Computed values

Within r²SCAN, a Ca<sub>Hf</sub>-V<sub>O</sub> pair in baddeleyite-type HfO<sub>2</sub> (O site, CN = 3 (Hf), d<sub>avg</sub> = 2.08 Å, M = 1 μB (q = -1), 0 μB (q = -2), metastable at q = -2) is found to have a mass-weighted displacement ΔQ between the charge states (-1/-2) of 2.56 amu^½ Å and a largest displacement of an atom between the charge states (-1/-2) of 0.13 Å.
Within r²SCAN, the Pt<sub>In</sub> defect in cubic InP (space group F-43m) (total spin moment of 2 μB in the +1 charge state and 3 μB in the 0 charge state) (remark: the spin is unsure) is found to have a mass-weighted displacement ΔQ between the charge states (+1/0) of 1.95 amu^½ Å and a largest displacement of an atom between the charge states (+1/0) of 0.08 Å.